First-principles data

crystal  space group  system  theory  IP [eV]  measured
FIPb  -  sheet, under +1.5% of biaxial strain in its plane  DFT (LDA)  6.7  -
yttrium niobium oxide YNbO4  P2_1  (100) surface, 15.6 Å film  DFT (r2SCAN)  7.1  -
ordered Sn0.25Ge0.75Te  Cm  (010) surface, 8.4 Å film  hybrid DFT (HSE06)  4.8  -
niobium oxide Nb2O5  Pmmn  (010) surface, 19.3 Å film  rSCAN  6.1  Nb2O5 (phase not stated): ionisation energy 7.79 eV
2H-Si0.5Ge0.5  -  (11-20) surface, 11.9 Å film, hydrogen-capped  DFT-PBE  4.5  -
GaAlO3  R-3  (11-20) surface, 9.8 Å film  DFT (LDA)  7.4  -
hafnium oxide HfO2  Pca2_1  (100) surface, 7.9 Å film  HSE06@PBE  8.3  -
ordered Sn0.5Si0.5O2  P-42_1m  (100) surface, 6.8 Å film  HSE06@PBE  9.1  -